DFT results

HSE06-D3(BJ)//r2SCAN+rVV10 run on Si(100)-2×1 with the dangling bond of every dimer atom saturated by one H, etch step (*O)(*Si)(*SiH)SiF + HF(g) + H2O(g) → (*Si)(*SiH)SiF2···*OH + H2O(g) (HF adding across the Si-O back bond, with H2O as the proton's relay; O inserted in one of its back bonds), 1.18 nm² cell (remark: r2SCAN+rVV10 missed its lab check on barriers) finished: Ea (from the adsorbed state) = 0.78 eV, transition-state energy relative to the separated reactants = -0.04 eV, backward barrier from the surface-bound products = 0.20 eV